Simulation summary

When gaseous SiMe3(NEt2)⁺ (doublet, cation of: (diethylamino)trimethylsilane) is calculated with ωB97X-D3(BJ), the largest C-Si-N angle is 106 degrees. We ran rev-vdW-DF2//r2SCAN+rVV10 on the etch step (*N)2(*NH)Si(CH3) + HF(g) + H2O(g) → (*N)2(*NH)SiF + CH4(g) + H2O(g) (HF replacing CH3, with H2O as the proton's relay) on β-Si3N4(0001) with 6.0 NH2 and 6.0 NH per nm² (1.50 nm² cell) (remark: not checked against measurements) and found that its co-adsorption energy of both molecules before reaction (negative if bound) is -1.23 eV, its reaction energy (from the separated reactants to the separated products) is -1.70 eV, its reaction energy (from the separated reactants to the adsorbed products, before desorption) is -2.09 eV and its desorption energy of both gaseous products is 0.39 eV. When the third transition state in the aqueous cleavage of the Si-N bond of Si(NH2)2F-NHSiH3 (a cluster model of silicon nitride) by HF (1 further explicit water, etchant at 1 mol/L, associative path; at this point: Si-N breaks) is calculated with ωB97M-V/SMD//B3LYP-D4, the Si-N Wiberg bond order (bond to the leaving group) is 0.05, the intrinsic atomic orbital charge on the central Si is 1.96 e and the intrinsic atomic orbital charge on the leaving N is -1.03 e. We ran PBE0-D3(BJ)//ωB97X-D3(BJ) on the gas-phase ion-pair formation e⁻ + AlH(NEtMe2) → AlH⁻ + NEtMe2⁺ + e⁻ (remark: not checked against measurements) and found that its thermochemical threshold energy at 0 K is 7.88 eV. We ran r2SCAN+rVV10 on Au on S's site in free-standing monolayer 2H-WS2 (remark: not checked against measurements) and found that its formation energy when neutral (from fcc Au and α-S) is 3.95 eV. When an O atom (bonded to 1 In and 2 Ga; 3.34 Å from the defect) at interstitial H (charge -1; as a hydroxyl; nearest metals Ga at 2.5 Å, Ga at 2.7 Å, In at 2.8 Å, In at 3.0 Å and Ga at 3.2 Å) in amorphous In-Ga-Zn oxide (In:Ga:Zn = 2:3:1) is calculated with r2SCAN (remark: not checked against measurements; a learned potential made the glass; it may ionize in a larger cell; metals trap two of the electrons, and in HSE06 such forms are almost never as stable as charge +1; without the cell's charged background, about 0.2 eV higher per unit of positive charge; with the core hole its sign may differ), the initial-state O 1s binding-energy shift (relative to its element's mean in the defect-free film) is -0.20 eV and the initial-state O 1s binding-energy shift (relative to the same atom without the defect) is 0.06 eV. When monoclinic P21/c ZrO2 with 6.25% cation-site Ba doping and 3.12% of O sites vacant for charge compensation (Zr30Ba2O62 SQS supercell, one configuration, matched to the polar phase's (001) plane at -2% biaxial strain, own lowest-energy orientation) is calculated with PBEsol (remark: not checked against measurements), the shortest edge of the pseudocubic cell is 4.948 Å, the middle edge of the pseudocubic cell is 5.193 Å and the longest edge of the pseudocubic cell is 5.381 Å. When CO on a (2×1)-O overlayer at threefold hollows on W(110), θ_O = 1/2 ML (non-dissociative adsorption, θ = 0.88 nm⁻²) is calculated with rev-vdW-DF2 (remark: not checked against measurements), the adsorption energy (negative if bound) is -1.37 eV. We ran scalar-relativistic r2SCAN on a free pair of neutral carbon and arsenic atoms (spin-polarized (unrestricted), lowest state found) and found that its net number of unpaired spins (0.125 Å apart) is 1, its net number of unpaired spins (0.15 Å apart) is 1, its net number of unpaired spins (0.2 Å apart) is 1, its net number of unpaired spins (0.25 Å apart) is 1, its net number of unpaired spins (0.3 Å apart) is 1 and its net number of unpaired spins (0.35 Å apart) is 1. We ran RPBE on cubic Al (space group Fm-3m) (strained along the (100) plane normal, no lateral cell relaxation) and found that its true tensile stress (at 18% tensile strain) is 10.1 GPa and its true tensile stress (at 21% tensile strain) is 10.7 GPa. We ran HSE06 on r2SCAN geometries on interstitial H (charge 0; as H on metal; nearest metals Zn at 1.7 Å, In at 2.2 Å, Zn at 2.3 Å, Zn at 2.7 Å and In at 3.2 Å) in In-Zn-O in the amorphous phase (In:Zn at. ratio 1:2) (remark: not checked against measurements; a learned potential made the glass; the structure isn't a minimum in HSE06; this form is never the stable one in HSE06) and found that its standard deviation of the whole ESR pattern from In, Ga and H hyperfine splittings is 25.9 mT, its standard deviation of the whole ESR pattern from In, Ga and H hyperfine splittings (without the nucleus that adds most) is 17.3 mT and its participation ratio of the spin (as a share of a cell of about 160 atoms) is 0.045. We ran LDA on wurtzite AlN with 8.33% Ca and 8.33% Zr on the cation sublattice (film orientation (0001), -1% biaxial strain, Al40Ca4Zr4N48 simulation cell, one quasi-random structure) (remark: not checked against measurements) and found that its static permittivity perpendicular to c (at fixed strain) is 9.28 and its static permittivity along c (at fixed strain) is 11.50. When Cl_i in tetragonal Al3Ru2 (space group I4/mmm) (ground-state configuration, Cl adjacent to 2 Al and 4 Ru, Cl2 gas as the Cl reservoir) is calculated with r2SCAN+rVV10 on rescaled r2SCAN geometries (remark: not checked against measurements), the solution energy (without zero-point energy) is 4.08 eV and the solution energy (with zero-point energy from r2SCAN) is 4.13 eV. When H migration by the interstitial mechanism in Ni2Si (space group Pnma) is calculated with RPBE on rescaled r2SCAN geometries (remark: not checked against measurements; reaching this path from the most stable site may cost more), the migration barrier for diffusion within the (100) plane (without zero-point energy) is 0.40 eV and the migration barrier for diffusion within the (100) plane (with zero-point energy from r2SCAN) is 0.42 eV. We ran r2SCAN on an In atom (bonded to 5 O at 2.06 to 2.28 Å) (the lower in coupling of 2 such) in amorphous In2O3 (a-In2O3) (defect-free, melt-quenched sample 4) (remark: such values missed their lab check, which had only other elements; a learned potential made the glass) and found that its quadrupole coupling C_Q of ¹¹⁵In is -92 MHz and its field-gradient asymmetry η is 0.84. We ran CCSD(T)//ωB97X-D3(BJ) on the gas-phase oxidative-addition pathway from Pt(CH3)2(CO) + SiH4 to PtH(SiH3)(CH3)2(CO) (remark: the same calculation in ωB97M-V missed its lab check on transition metals' reaction enthalpies; the bond is only partly broken in the product) and found that its reaction enthalpy at 298 K is -83.8 kJ/mol.